Calculated properties

crystal, case, theory, remark, IAO partial charge on O in the ground state [e]
SiO2 on Si0.5Ge0.5(001) biaxially strained to the Si lattice constant, "O atom (bonded to 2 Si at 1.61 Å with an angle of 148°; 3.3 Å from the defect's centre; 0.8 Å into the amorphous SiO2 from the interface) at a Si dangling bond (backed by two Si and one Ge, a model of the Pb1 centre) (charge 0; spin moment 1 μB; 1.0 Å into the Si0.5Ge0.5 from the interface) in a stack", HSE06 hybrid DFT, one small model of the interface; the alloy is an ordered stand-in, -0.91
HfO2-on-silicon system with (001) substrate orientation, O atom (bonded to 4 Hf at 2.05 to 2.30 Å; 2.5 Å from the defect's centre; 3.4 Å into the amorphous HfO2 from the interface) at an O vacancy (charge +2; 2.7 Å into the amorphous HfO2 from the interface) in a stack, HSE06 hybrid DFT, one small model of the interface; includes a wider rearrangement of the stack; atoms move off their sites, -0.77
HfO2 on Ge(001), O atom (bonded to 3 Hf at 2.06 to 2.19 Å; 3.7 Å from the defect's centre; 1.9 Å into the amorphous HfO2 from the interface) at a Ge dangling bond (backed by three Ge) (charge 0; spin moment 1 μB; 0.4 Å into the Ge from the interface) in a stack, HSE06 hybrid DFT, one small model of the interface; includes a wider rearrangement of the stack, -0.81
HfO2 with an interfacial layer of SiO2 on Si0.75Ge0.25(001) strained to match silicon, O atom (bonded to 2 Si at 1.62 to 1.66 Å with an angle of 137°; 3.0 Å from the defect's centre; 0.8 Å into the amorphous SiO2 from the Si0.75Ge0.25/SiO2 interface at the channel's lower face) at a Si dangling bond (backed by two Ge and one O) with added OH (charge 0; 0.4 Å into the amorphous SiO2 from the Si0.75Ge0.25/SiO2 interface at the channel's lower face) in a stack, HSE06 hybrid DFT, one small model of the interface; the alloy is an ordered stand-in, -0.90
amorphous HfO2 film on amorphous In3GaZn2O8, "O atom (bonded to 1 Zn at 1.98 Å, 1 Hf at 2.01 Å and 1 In at 2.11 Å; 6.5 Å from the defect's centre; 0.7 Å into the amorphous In3GaZn2O8 from the interface) at an O vacancy with added 2 H (charge +4; 0.3 Å into the amorphous In3GaZn2O8 from the interface) in a stack", HSE06 hybrid DFT, one small model of the interface; includes a wider rearrangement of the stack; the passivant doesn't stay bonded at the defect, -0.95
amorphous SiO2 film on amorphous InGaZnO4, "O atom (bonded to 1 H at 0.97 Å, 1 Zn at 2.11 Å and 2 In at 2.20 to 2.42 Å; bonded to the added H; 2.0 Å into the amorphous InGaZnO4 from the interface) at an O vacancy with added H and F (charge +2; 2.9 Å into the amorphous InGaZnO4 from the interface) in a stack", HSE06 hybrid DFT, one small model of the interface; includes a wider rearrangement of the stack, -0.88
amorphous HfO2 on amorphous InGa3Zn2O8, O atom (bonded to 1 Ga at 2.00 Å and 3 Hf at 2.10 to 2.31 Å; 2.4 Å from the defect's centre; 1.5 Å into the amorphous HfO2 from the interface) at an O vacancy (charge 0; 2.0 Å into the amorphous HfO2 from the interface) in a stack, HSE06 hybrid DFT, one small model of the interface; this charge may be bound only by the small cell, -0.76
SiO2-on-silicon system with (110) substrate orientation, "O atom (bonded to 2 Si at 1.62 Å with an angle of 132°; 3.3 Å from the defect's centre; 2.5 Å into the amorphous SiO2 from the interface) at a Si dangling bond (backed by three Si, a centre of the Pb family) with added F (charge 0; 0.1 Å into the Si from the interface) in a stack", HSE06 hybrid DFT, one small model of the interface, -0.91
Al2O3 on GaN(0001), O atom (bonded to 3 Al at 1.84 to 1.95 Å; 2.7 Å from the defect's centre; 3.2 Å into the amorphous Al2O3 from the interface at the Ga face (0001) of GaN) at an O vacancy (charge +2; 1.1 Å into the amorphous Al2O3 from the interface at the Ga face (0001) of GaN) in a stack, HSE06 hybrid DFT, one small model of the interface; the glass has partly ordered; includes a wider rearrangement of the stack, -0.88
Hf0.5Zr0.5O2 on SiO2/Si(001), O atom (bonded to 3 Zr at 2.06 to 2.35 Å; 2.5 Å from the defect's centre; 3.8 Å into the amorphous Hf0.5Zr0.5O2 from the SiO2/Hf0.5Zr0.5O2 interface nearest the channel's lower face) at an O vacancy (charge +2; 2.8 Å into the amorphous Hf0.5Zr0.5O2 from the SiO2/Hf0.5Zr0.5O2 interface nearest the channel's lower face) in a stack, HSE06 hybrid DFT, one small model of the interface; atoms move off their sites; the defect has rebonded away from its first site, -0.82
amorphous Al2O3 film on amorphous SiO2, added O atom (bonded to 1 Si at 1.61 Å and 1 Al at 1.75 Å with an angle of 133°; 0.4 Å into the amorphous SiO2 from the interface) at interstitial O (charge 0; 0.4 Å into the amorphous SiO2 from the interface) in a stack, HSE06 hybrid DFT, one small model of the interface; includes a wider rearrangement of the stack; atoms move off their sites; a lower structure may be missing, -0.93
a-SiO2/1L-MoS2 heterostructure, O atom (bonded to 3 Si at 1.76 to 1.80 Å; 4.4 Å from the defect's centre; 5.5 Å into the amorphous SiO2 from the interface) at an O vacancy (charge +2; 1.8 Å into the amorphous SiO2 from the interface) in a stack, HSE06 on HSE06+D3(BJ) geometries, one small model of the interface; includes a wider rearrangement of the stack, -0.83
amorphous HfO2 on amorphous InGaZn4O7, "O atom (bonded to 1 H at 0.99 Å, 1 Zn at 2.01 Å and 1 In at 2.10 Å; bonded to the added H; 5.0 Å into the amorphous InGaZn4O7 from the interface) at Hf on Zn's site with added H (charge +3; 3.5 Å into the amorphous InGaZn4O7 from the interface) in a stack", HSE06 hybrid DFT, one small model of the interface; includes a wider rearrangement of the stack, -0.95
a-HfO2/1L-WSe2 heterostructure, O atom (bonded to 3 Hf at 1.97 to 2.20 Å; 5.0 Å from the defect's centre; 3.3 Å into the amorphous HfO2 from the interface) at a Se vacancy with added 2 F (charge -2; 1.2 Å into the monolayer WSe2 from the interface) in a stack, HSE06 on HSE06+D3(BJ) geometries, one small model of the interface, -0.78
Al2O3-on-silicon system with (001) substrate orientation, O atom (bonded to 2 Al at 1.70 to 1.71 Å with an angle of 137°; 6.1 Å from the defect's centre; 3.6 Å into the amorphous Al2O3 from the other interface) at an O vacancy (charge 0; 6.7 Å into the amorphous Al2O3 from the interface) in a stack, HSE06 hybrid DFT, one small model of the interface; includes a wider rearrangement of the stack, -0.96
amorphous HfO2 film on amorphous Al2O3, O atom (bonded to 1 H at 0.98 Å and 2 Hf at 2.17 to 2.26 Å; bonded to the added H; 2.1 Å into the amorphous HfO2 from the interface) at interstitial H (charge +1; 1.9 Å into the amorphous HfO2 from the interface) in a stack, HSE06 hybrid DFT, one small model of the interface; includes a wider rearrangement of the stack, -0.78